Simulation summary

SevenNet-l3i5 (machine-learned potential) run on tetragonal W2VTi (P4/mmm) finished: G_Hill = 48.81 GPa, E_VRH = 135.6 GPa, single-crystal elastic constant C11 = 261.9 GPa, single-crystal elastic constant C12 = 172.0 GPa, single-crystal elastic constant C13 = 168.1 GPa, single-crystal elastic constant C33 = 303.9 GPa
r2SCAN run on trigonal Al2BP3 (P3m1), at 3 GPa (remark: without LO-TO splitting) finished: highest phonon wavenumber at q = 0 (without LO–TO splitting) = 726 cm^-1
PET-OMAD-S (machine-learned potential) run on tetragonal MgLiKTe2 (I-4m2) finished: lowest q = 0 optical phonon frequency ν_opt (minus sign if imaginary) = 60.05 cm^-1, lattice thermal conductivity (κxx + κyy + κzz)/3 at 300 K = 0.861 W/m·K, κ_lat ⊥ c at 300 K = 1.061 W/m·K, lattice thermal conductivity parallel to c (300 K) = 0.460 W/m·K, average κL at 300 K (isotopically pure) = 0.891 W/m·K
HSE06 run on monoclinic molybdenum dichloride dioxide (MoO2Cl2) (Cc) finished: calculated direct band gap = 3.177 eV
PBEsol+DMFT run on tetragonal VW3GeSi7 (P4mm) finished: maximum dynamically screened moment of a d shell in the paramagnetic state = 0.188 Bohr magnetons, largest instantaneous d-shell moment m_inst = 1.826 Bohr magnetons, effective mass enhancement = 1.108
PET-MAD-S 1.6 (machine-learned potential) run on Cd2Zn5O7 (R3m) finished: lattice thermal conductivity (κxx + κyy + κzz)/3 at 300 K = 12.61 W/m·K, κ_lat ⊥ c at 300 K = 15.46 W/m·K, lattice thermal conductivity parallel to c (300 K) = 6.896 W/m·K, average κL at 300 K (isotopically pure) = 13.34 W/m·K
r2SCAN run on VFe4AlSi2 (R-3m) finished: hole conductivity effective mass (directional harmonic mean) = 0.555 m0
r2SCAN run on monoclinic IrSbP (P21/c), +3% equibiaxial strain in (001) finished: lowest q = 0 optical phonon frequency ν_opt (minus sign if imaginary) = 98.09 cm^-1
PET-OMat-S (machine-learned potential) run on hexagonal AlNb4GeC2 (P-6m2) finished: bulk modulus = 180 GPa
r2SCAN run on monoclinic ZrNa2RbKS3Se (Cm) finished: theoretical density = 2.239 g/cm^3, ⟨dNN⟩ = 2.687 angstrom, lattice parameter a = 9.508 angstrom, lattice parameter b = 10.04 angstrom, lattice parameter c = 7.828 angstrom, lattice angle β of the conventional cell = 119.8 °
LDA run on tetragonal CdAg2GeTe4 (I-42m) finished: average volume per atom = 30.9 Å³/atom
r2SCAN run on tetragonal PtSrGe3 (I4mm), uniaxial strain ∥ [001]: +2.4% finished: lattice parameter a = 4.476 angstrom, lattice parameter c = 10.35 angstrom, theoretical density = 8.015 g/cm^3, ⟨dNN⟩ = 2.668 angstrom, d_min(Pt–first shell) = 2.497 angstrom, longest Pt–X distance (X = first-shell neighbor) = 2.514 angstrom; vs experiment: unstrained PtSrGe3 (BaNiSn3 type, I4mm): a = 4.486, c = 10.136 Å (powder, X-ray Rietveld refinement)
r2SCAN run on hexagonal InBr2I (P63/mmc) finished: E_f = -0.52 eV atom⁻¹
r2SCAN run on hexagonal close-packed titanium, applied [11-20]–[1-100] shear of +1.5% finished: ⟨dNN⟩ = 2.864 angstrom, d_min(Ti–first shell) = 2.864 angstrom, longest Ti–X distance (X = first-shell neighbor) = 2.955 angstrom
GW (G₀W₀@r²SCAN) run on orthorhombic Al5P3As2 (Imm2) finished: calculated direct band gap = 2.151 eV
M06-SX run on HgMg3Se3Te (P3m1) finished: calculated band gap Eg = 1.41 eV